Compound; Symmetry; System; Method; Work function Φ [eV]
AgAu2CuSn2 (100); Immm; 7.9 Å film; WC; 4.34